[ωB97M-V//r2SCAN+rVV10] amorphous SiO2 surface bearing 4.1 OH groups per nm², reaction O-H* + SiH2I2 → O-SiH2I* + HI (first ligand exchange), 1.45 nm² simulation cell (remark: not checked against measurements; one patch of a glass that a learned potential made): ΔE_ads before reaction (negative if bound) = -0.75 eV, energy of reaction between isolated reactants and isolated products = -0.47 eV, overall reaction energy at the best site found, separated reactants to separated products = -0.68 eV, energy of reaction from isolated reactants to adsorbed products, before any product desorbs = -0.66 eV, energy cost of desorbing the gaseous product from the surface = 0.19 eV
[HSE06 on r2SCAN geometries] amorphous InGaZnO4 of low density (5.24 g/cm³), In atom (with a share of the trapped electrons; neighbours O at 2.13, 2.14 and 2.29 Å; nearest metal In at 2.92 Å; 2.65 Å from the defect) at interstitial H (charge -1; as a hydroxyl; nearest metals Zn at 2.4 Å, Ga at 2.6 Å, In at 2.6 Å, In at 2.7 Å and Ga at 2.9 Å) (remark: such values missed their lab check, which had only other elements; a learned potential made the glass; metals trap two of the electrons, and in HSE06 such forms are almost never as stable as charge +1): ¹¹⁵In NQCC (C_Q) = 497 MHz, electric field gradient asymmetry parameter = 0.45